First-principles data

DFT (r2SCAN) run on Si4 Ta1 Ti1 [Cm] finished: average distance from the Ti site to its 11 nearest neighbors = 2.721 Å